Computed values

4H-CSi, magnesium replacing silicon (MgSi), 1×10²⁰ cm⁻³ defects of charge -2 on quasi-cubic Si sites of the 4H lattice, ignoring scattering by free carriers; PBEsol (partly with r²SCAN force constants) + T-matrix and Boltzmann transport (remark: the same calculation in r2SCAN missed its lab check on dopants that give free carriers; the defect's scattering is probably a little low); average rate of phonon scattering by defects at 2 THz from bond-stiffness changes alone: 0.097 ns⁻¹; average rate of phonon scattering by defects at 3 THz from bond-stiffness changes alone: 0.50 ns⁻¹; average rate of phonon scattering by defects at 4 THz from bond-stiffness changes alone: 1.9 ns⁻¹; average rate of phonon scattering by defects at 6 THz from bond-stiffness changes alone: 41 ns⁻¹; average rate of phonon scattering by defects at 8 THz from bond-stiffness changes alone: 110 ns⁻¹; average rate of phonon scattering by defects at 12 THz from bond-stiffness changes alone: 65 ns⁻¹
β-Ga2O3 (C2/m), Co on Ga's site, octahedral Ga site, neutral, 1e20 defects/cm³; PBEsol (partly with r²SCAN force constants) + T-matrix and Boltzmann transport (remark: the same calculation in r2SCAN missed its lab check; the longest shear waves are probably too slow); average rate of phonon scattering by defects at 1 THz from bond-stiffness changes alone: 0.083 ns⁻¹
zincblende AsB, molybdenum replacing boron (MoB), 1×10²⁰ cm⁻³ of defects in the -1 charge state, neglecting phonon-carrier scattering; HSE06 (partly with r²SCAN force constants) + T-matrix and Boltzmann transport (remark: the same calculation in r2SCAN missed its lab check on dopants that give free carriers; from a small supercell, whose images affect the defect strongly); average rate of phonon scattering by defects at 1.5 THz from bond-stiffness changes alone: 0.38 ns⁻¹; average rate of phonon scattering by defects at 2 THz from bond-stiffness changes alone: 1.3 ns⁻¹; average rate of phonon scattering by defects at 3 THz from bond-stiffness changes alone: 8.8 ns⁻¹; average rate of phonon scattering by defects at 4 THz from bond-stiffness changes alone: 150 ns⁻¹; average rate of phonon scattering by defects at 6 THz from bond-stiffness changes alone: 84 ns⁻¹; average rate of phonon scattering by defects at 8 THz from bond-stiffness changes alone: 39 ns⁻¹
cubic diamond (C), lithium interstitial (Li_i), 1×10²⁰ cm⁻³ of defects in the -1 charge state, neglecting phonon-carrier scattering; r²SCAN + T-matrix and Boltzmann transport (remark: this method missed its lab check on dopants that give free carriers); average rate of phonon scattering by defects at 4 THz from bond-stiffness changes alone: 0.22 ns⁻¹; average rate of phonon scattering by defects at 6 THz from bond-stiffness changes alone: 1.2 ns⁻¹; average rate of phonon scattering by defects at 8 THz from bond-stiffness changes alone: 4.5 ns⁻¹; average rate of phonon scattering by defects at 12 THz from bond-stiffness changes alone: 33 ns⁻¹; average rate of phonon scattering by defects at 16 THz from bond-stiffness changes alone: 110 ns⁻¹; average rate of phonon scattering by defects at 24 THz from bond-stiffness changes alone: 120 ns⁻¹
GaP, fluorine replacing phosphorus (FP), uncharged, F shifted off its lattice site, akin to an interstitial next to a vacancy, 1E20 defects per cm³; HSE06 (partly with r²SCAN force constants) + T-matrix and Boltzmann transport (remark: the same calculation in r2SCAN missed its lab check); average rate of phonon scattering by defects at 0.5 THz from bond-stiffness changes alone: 0.038 ns⁻¹; average rate of phonon scattering by defects at 1 THz from bond-stiffness changes alone: 0.77 ns⁻¹; average rate of phonon scattering by defects at 1.5 THz from bond-stiffness changes alone: 6.5 ns⁻¹; average rate of phonon scattering by defects at 2 THz from bond-stiffness changes alone: 71 ns⁻¹; average rate of phonon scattering by defects at 3 THz from bond-stiffness changes alone: 74 ns⁻¹
OZn, vanadium replacing zinc, 1×10²⁰ cm⁻³ of defects in the +3 charge state, neglecting phonon-carrier scattering; HSE06 (partly with r²SCAN force constants) + T-matrix and Boltzmann transport (remark: the same calculation in r2SCAN missed its lab check on dopants that give free carriers; the defect's scattering is probably a little low); average rate of phonon scattering by defects at 1.5 THz from bond-stiffness changes alone: 6.3 ns⁻¹; average rate of phonon scattering by defects at 2 THz from bond-stiffness changes alone: 31 ns⁻¹; average rate of phonon scattering by defects at 3 THz from bond-stiffness changes alone: 140 ns⁻¹; average rate of phonon scattering by defects at 4 THz from bond-stiffness changes alone: 130 ns⁻¹
bixbyite In2O3 (Ia-3), Fe on In's site, S6-symmetric In site, charge +2, 3 unpaired electrons, no free-carrier scattering, 1e20 defects/cm³; HSE06 (partly with r²SCAN force constants) + T-matrix and Boltzmann transport (remark: the same calculation in r2SCAN missed its lab check on dopants that give free carriers; the defect's scattering is probably a little low; leaves out scattering by the defect's spin or reorientation; the change in the bonds probably reaches beyond the atoms calculated); average rate of phonon scattering by defects at 0.5 THz from bond-stiffness changes alone: 0.037 ns⁻¹; average rate of phonon scattering by defects at 1 THz from bond-stiffness changes alone: 0.51 ns⁻¹; average rate of phonon scattering by defects at 1.5 THz from bond-stiffness changes alone: 2.3 ns⁻¹; average rate of phonon scattering by defects at 2 THz from bond-stiffness changes alone: 6.7 ns⁻¹; average rate of phonon scattering by defects at 3 THz from bond-stiffness changes alone: 49 ns⁻¹; average rate of phonon scattering by defects at 4 THz from bond-stiffness changes alone: 89 ns⁻¹
wurtzite GaN (P63mc), Co on Ga's site, charge -1, 3 unpaired electrons, no free-carrier scattering, 1e20 defects/cm³; PBEsol (partly with r²SCAN force constants) + T-matrix and Boltzmann transport (remark: the same calculation in r2SCAN missed its lab check on dopants that give free carriers; the defect's scattering is probably a little low; leaves out scattering by the defect's spin or reorientation); average rate of phonon scattering by defects at 1 THz from bond-stiffness changes alone: 0.029 ns⁻¹; average rate of phonon scattering by defects at 1.5 THz from bond-stiffness changes alone: 0.15 ns⁻¹; average rate of phonon scattering by defects at 2 THz from bond-stiffness changes alone: 0.49 ns⁻¹; average rate of phonon scattering by defects at 3 THz from bond-stiffness changes alone: 3.3 ns⁻¹; average rate of phonon scattering by defects at 4 THz from bond-stiffness changes alone: 31 ns⁻¹; average rate of phonon scattering by defects at 6 THz from bond-stiffness changes alone: 36 ns⁻¹
AlN, selenium replacing nitrogen (SeN), 1×10²⁰ cm⁻³ of defects in the +1 charge state, neglecting phonon-carrier scattering; r²SCAN + T-matrix and Boltzmann transport (remark: this method missed its lab check on dopants that give free carriers; the defect's scattering is probably a little low); average rate of phonon scattering by defects at 2 THz from bond-stiffness changes alone: 0.17 ns⁻¹; average rate of phonon scattering by defects at 3 THz from bond-stiffness changes alone: 1.2 ns⁻¹; average rate of phonon scattering by defects at 4 THz from bond-stiffness changes alone: 6.4 ns⁻¹; average rate of phonon scattering by defects at 6 THz from bond-stiffness changes alone: 84 ns⁻¹; average rate of phonon scattering by defects at 8 THz from bond-stiffness changes alone: 110 ns⁻¹; average rate of phonon scattering by defects at 12 THz from bond-stiffness changes alone: 85 ns⁻¹
wurtzite BeO (P6_3mc), carbon replacing beryllium (CBe), 1×10²⁰ cm⁻³ of defects in the +2 charge state, neglecting phonon-carrier scattering; HSE06 (partly with r²SCAN force constants) + T-matrix and Boltzmann transport (remark: the same calculation in r2SCAN missed its lab check on dopants that give free carriers; the defect's scattering is probably a little low); average rate of phonon scattering by defects at 3 THz from bond-stiffness changes alone: 0.19 ns⁻¹; average rate of phonon scattering by defects at 4 THz from bond-stiffness changes alone: 0.71 ns⁻¹; average rate of phonon scattering by defects at 6 THz from bond-stiffness changes alone: 5.7 ns⁻¹; average rate of phonon scattering by defects at 8 THz from bond-stiffness changes alone: 33 ns⁻¹; average rate of phonon scattering by defects at 12 THz from bond-stiffness changes alone: 160 ns⁻¹; average rate of phonon scattering by defects at 16 THz from bond-stiffness changes alone: 210 ns⁻¹
MgO, hydrogen replacing oxygen (HO), 1×10²⁰ cm⁻³ of defects in the +1 charge state, neglecting phonon-carrier scattering; r²SCAN + T-matrix and Boltzmann transport (remark: this method missed its lab check on dopants that give free carriers; the defect's scattering is probably a little low); average rate of phonon scattering by defects at 2 THz from bond-stiffness changes alone: 0.33 ns⁻¹; average rate of phonon scattering by defects at 3 THz from bond-stiffness changes alone: 1.6 ns⁻¹; average rate of phonon scattering by defects at 4 THz from bond-stiffness changes alone: 4.4 ns⁻¹; average rate of phonon scattering by defects at 6 THz from bond-stiffness changes alone: 50 ns⁻¹; average rate of phonon scattering by defects at 8 THz from bond-stiffness changes alone: 47 ns⁻¹; average rate of phonon scattering by defects at 12 THz from bond-stiffness changes alone: 97 ns⁻¹
α-Al2O3 (R-3c), iron replacing aluminum (FeAl), charge state 0, 5 unpaired spins, defect concentration 1e20 cm⁻³; r²SCAN + T-matrix and Boltzmann transport (remark: this method missed its lab check; leaves out scattering by the defect's spin or reorientation); average rate of phonon scattering by defects at 2 THz from bond-stiffness changes alone: 0.045 ns⁻¹; average rate of phonon scattering by defects at 3 THz from bond-stiffness changes alone: 0.24 ns⁻¹; average rate of phonon scattering by defects at 4 THz from bond-stiffness changes alone: 0.83 ns⁻¹; average rate of phonon scattering by defects at 6 THz from bond-stiffness changes alone: 6.8 ns⁻¹; average rate of phonon scattering by defects at 8 THz from bond-stiffness changes alone: 33 ns⁻¹; average rate of phonon scattering by defects at 12 THz from bond-stiffness changes alone: 45 ns⁻¹
zinc-blende GeSi (F-43m), Ta on Si's site, ordered model, charge +1, Ta relaxed off the site, like an interstitial beside a vacancy, no free-carrier scattering, 1e20 defects/cm³; PBEsol (partly with r²SCAN force constants) + T-matrix and Boltzmann transport (remark: the same calculation in r2SCAN missed its lab check on dopants that give free carriers; from a small supercell, whose images affect the defect strongly; the real, disordered material conducts heat much less well; the force constants are rough); average rate of phonon scattering by defects at 0.5 THz from bond-stiffness changes alone: 0.061 ns⁻¹; average rate of phonon scattering by defects at 1 THz from bond-stiffness changes alone: 1.4 ns⁻¹; average rate of phonon scattering by defects at 1.5 THz from bond-stiffness changes alone: 83 ns⁻¹; average rate of phonon scattering by defects at 2 THz from bond-stiffness changes alone: 60 ns⁻¹; average rate of phonon scattering by defects at 3 THz from bond-stiffness changes alone: 140 ns⁻¹; average rate of phonon scattering by defects at 4 THz from bond-stiffness changes alone: 170 ns⁻¹
InP, oxygen replacing phosphorus (OP), 1×10²⁰ cm⁻³ of defects in the +1 charge state, neglecting phonon-carrier scattering; PBEsol (partly with r²SCAN force constants) + T-matrix and Boltzmann transport (remark: the same calculation in r2SCAN missed its lab check on dopants that give free carriers; the defect's scattering is probably a little low; the change in the bonds probably reaches beyond the atoms calculated); average rate of phonon scattering by defects at 0.5 THz from bond-stiffness changes alone: 0.0041 ns⁻¹; average rate of phonon scattering by defects at 1 THz from bond-stiffness changes alone: 0.28 ns⁻¹; average rate of phonon scattering by defects at 1.5 THz from bond-stiffness changes alone: 5.3 ns⁻¹; average rate of phonon scattering by defects at 2 THz from bond-stiffness changes alone: 45 ns⁻¹; average rate of phonon scattering by defects at 3 THz from bond-stiffness changes alone: 10 ns⁻¹
beta-Si3N4 (P63/m), Fe on Si's site, charge -1, 5 unpaired electrons, no free-carrier scattering, 1e20 defects/cm³; HSE06 (partly with r²SCAN force constants) + T-matrix and Boltzmann transport (remark: the same calculation in r2SCAN missed its lab check on dopants that give free carriers; the defect's scattering is probably a little low; leaves out scattering by the defect's spin or reorientation; this method makes the pure crystal's conductivity far too high); average rate of phonon scattering by defects at 2 THz from bond-stiffness changes alone: 0.42 ns⁻¹; average rate of phonon scattering by defects at 3 THz from bond-stiffness changes alone: 5.1 ns⁻¹; average rate of phonon scattering by defects at 4 THz from bond-stiffness changes alone: 8.5 ns⁻¹; average rate of phonon scattering by defects at 6 THz from bond-stiffness changes alone: 68 ns⁻¹; average rate of phonon scattering by defects at 8 THz from bond-stiffness changes alone: 130 ns⁻¹; average rate of phonon scattering by defects at 12 THz from bond-stiffness changes alone: 97 ns⁻¹
cubic BN (F-43m), chlorine replacing nitrogen (ClN), 1×10²⁰ cm⁻³ of defects in the +2 charge state, neglecting phonon-carrier scattering; HSE06 (partly with r²SCAN force constants) + T-matrix and Boltzmann transport (remark: the same calculation in r2SCAN missed its lab check on dopants that give free carriers; the defect's scattering is probably a little low; from a small supercell, whose images affect the defect strongly); average rate of phonon scattering by defects at 3 THz from bond-stiffness changes alone: 0.037 ns⁻¹; average rate of phonon scattering by defects at 4 THz from bond-stiffness changes alone: 0.12 ns⁻¹; average rate of phonon scattering by defects at 6 THz from bond-stiffness changes alone: 0.69 ns⁻¹; average rate of phonon scattering by defects at 8 THz from bond-stiffness changes alone: 2.5 ns⁻¹; average rate of phonon scattering by defects at 12 THz from bond-stiffness changes alone: 17 ns⁻¹; average rate of phonon scattering by defects at 16 THz from bond-stiffness changes alone: 73 ns⁻¹
Ge, substitutional yttrium atom (YGe), 1E20 defects/cm3 of charge -1, Y relaxes away from the ideal site, phonon scattering by carriers not included; HSE06 (partly with r²SCAN force constants) + T-matrix and Boltzmann transport (remark: the same calculation in r2SCAN missed its lab check on dopants that give free carriers; from a small supercell, whose images affect the defect strongly; rough, as an atom is too loosely held to be harmonic); average rate of phonon scattering by defects at 0.5 THz from bond-stiffness changes alone: 0.31 ns⁻¹; average rate of phonon scattering by defects at 1 THz from bond-stiffness changes alone: 33 ns⁻¹; average rate of phonon scattering by defects at 1.5 THz from bond-stiffness changes alone: 44 ns⁻¹; average rate of phonon scattering by defects at 2 THz from bond-stiffness changes alone: 130 ns⁻¹; average rate of phonon scattering by defects at 3 THz from bond-stiffness changes alone: 100 ns⁻¹; average rate of phonon scattering by defects at 4 THz from bond-stiffness changes alone: 81 ns⁻¹
ZnInGaO4 (R3m), Ca on Ga's site, ordered model, charge -1, no free-carrier scattering, 1e20 defects/cm³; PBEsol (partly with r²SCAN force constants) + T-matrix and Boltzmann transport (remark: the same calculation in r2SCAN missed its lab check on dopants that give free carriers; the defect's scattering is probably a little low; the real, disordered material conducts heat much less well); average rate of phonon scattering by defects at 0.5 THz from bond-stiffness changes alone: 0.0089 ns⁻¹; average rate of phonon scattering by defects at 1 THz from bond-stiffness changes alone: 0.15 ns⁻¹; average rate of phonon scattering by defects at 1.5 THz from bond-stiffness changes alone: 0.90 ns⁻¹; average rate of phonon scattering by defects at 2 THz from bond-stiffness changes alone: 10 ns⁻¹; average rate of phonon scattering by defects at 3 THz from bond-stiffness changes alone: 44 ns⁻¹; average rate of phonon scattering by defects at 4 THz from bond-stiffness changes alone: 54 ns⁻¹
AsGa, chlorine replacing arsenic (ClAs), 1×10²⁰ cm⁻³ of defects in the +2 charge state, neglecting phonon-carrier scattering; r²SCAN + T-matrix and Boltzmann transport (remark: this method missed its lab check on dopants that give free carriers; the defect's scattering is probably a little low; rough, as a distortion around the defect is nearly unstable); average rate of phonon scattering by defects at 0.5 THz from bond-stiffness changes alone: 0.18 ns⁻¹; average rate of phonon scattering by defects at 1 THz from bond-stiffness changes alone: 5.4 ns⁻¹; average rate of phonon scattering by defects at 1.5 THz from bond-stiffness changes alone: 190 ns⁻¹; average rate of phonon scattering by defects at 2 THz from bond-stiffness changes alone: 25 ns⁻¹; average rate of phonon scattering by defects at 3 THz from bond-stiffness changes alone: 28 ns⁻¹; average rate of phonon scattering by defects at 4 THz from bond-stiffness changes alone: 120 ns⁻¹
Si, substitutional gallium atom (GaSi), 1×10²⁰ cm⁻³ of defects in the -1 charge state, neglecting phonon-carrier scattering; r²SCAN + T-matrix and Boltzmann transport (remark: this method missed its lab check on dopants that give free carriers); average rate of phonon scattering by defects at 1 THz from bond-stiffness changes alone: 0.0069 ns⁻¹; average rate of phonon scattering by defects at 1.5 THz from bond-stiffness changes alone: 0.035 ns⁻¹; average rate of phonon scattering by defects at 2 THz from bond-stiffness changes alone: 0.12 ns⁻¹; average rate of phonon scattering by defects at 3 THz from bond-stiffness changes alone: 1.3 ns⁻¹; average rate of phonon scattering by defects at 4 THz from bond-stiffness changes alone: 19 ns⁻¹; average rate of phonon scattering by defects at 6 THz from bond-stiffness changes alone: 21 ns⁻¹